Calculated properties

According to r2SCAN+rVV10 shifted to the HSE06 gap, C16H8F3NS3 (space group P-1) has a refractive index at long wavelengths of 1.96, an electronic permittivity of 3.84, a refractive index at 589 nm of 2.08, a birefringence at long wavelengths of 0.548, a birefringence at 589 nm of 0.687 and an onset of direct absorption at 1 per μm of 2.64 eV.
At the r2SCAN+rVV10 level, AuSb2As2 (space group C2/m) shows a formation energy of 0.1 eV per atom.
At the r2SCAN+rVV10 level, Ba3Sb2P (space group P-62m) shows a bulk over shear modulus of 2.04, a longitudinal sound speed of 3.41 km/s, a transverse sound speed of 1.86 km/s, a mean sound speed of 2.07 km/s, a Debye temperature of 182 K and a minimum lattice thermal conductivity of 0.34 W/(m K).
At the r2SCAN level, SrCo4Ga8 (space group I4/mmm) shows a mean Bader charge (Sr) of 1.27 e, a mean Bader charge (Co) of -0.22 e and a mean Bader charge (Ga) of -0.05 e.